| compound | symmetry | system | theory | remark | result |
|---|---|---|---|---|---|
| MgHgZnSe3 | P3m1 | -2% biaxial strain in the (11-20) plane | DFT (r2SCAN) | - | strain energy 5.521 meV/atom; average in-plane stress (tensile positive) -1.683 GPa |
| tetragonal BeCdSe₂ | P4̄m2 | under biaxial strain of +0.5% in the (001) plane | DFT (PBEsol) | - | strain energy 0.245 meV/atom; average in-plane stress (tensile positive) 0.376 GPa |
| rhombohedral Ba₂LaRuO₆ | R3̄ | +2% strain along the [0001] axis, no transverse cell relaxation | PET-OMat-S+D3(BJ) (machine-learned potential) | not the ground state | strain energy 3.124 meV/atom; applied uniaxial stress (σ > 0 for tension) 3.064 GPa |
| rhombohedral CsIrTe₂ | R3̄m | +2.25% strain along the [0001] axis, no transverse cell relaxation | r²SCAN+D3(BJ)-ATM | - | strain energy 2.929 meV/atom; applied uniaxial stress (σ > 0 for tension) 1.340 GPa |
| trigonal In₄N₂PSb | P3m1 | under biaxial strain of -2% in the (0001) plane | HSEsol | doubtful | strain energy 7.717 meV/atom |
| tetragonal LuMgNO | P4/mmm | under biaxial strain of +3% in the (110) plane | optB86b-vdW | - | strain energy 22.99 meV/atom; average in-plane stress (tensile positive) 9.758 GPa |
| tetragonal Al₄PAs₂Sb | P4̄2m | +2.4% strain along the [110] axis, no transverse cell relaxation | DFT (r2SCAN) | - | strain energy 5.638 meV/atom; applied uniaxial stress (σ > 0 for tension) 3.116 GPa |
| rhombohedral CdB₂PbO₆ | R3̄ | under biaxial strain of +1.2% in the (101̄0) plane | DFT (r2SCAN) | - | strain energy 1.991 meV/atom; average in-plane stress (tensile positive) 2.324 GPa |
| tetragonal Sc₃ZrCu₂ | P4/mmm | under biaxial strain of +2.4% in the (001) plane | DFT (PBEsol) | doubtful | strain energy 9.400 meV/atom |
| tetragonal Ba₂Ag₂SeTeF₂ | P4mm | under biaxial strain of -1.5% in the (100) plane | PBEsol+D3(BJ) | - | strain energy 3.537 meV/atom; average in-plane stress (tensile positive) -1.618 GPa |
| hexagonal InGaSSe | P6₃mc | under +2.25% shear between [11̄00] and [0001] | MACE-MPA-0+D3(BJ) (machine-learned potential) | - | strain energy 0.440 meV/atom; σ_shear 0.241 GPa |
| triclinic Zn₂Ge₂P₂SbAs | P1 | under biaxial strain of +1.6% in the (001) plane | DFT (r2SCAN) | - | strain energy 3.983 meV/atom; average in-plane stress (tensile positive) 1.732 GPa |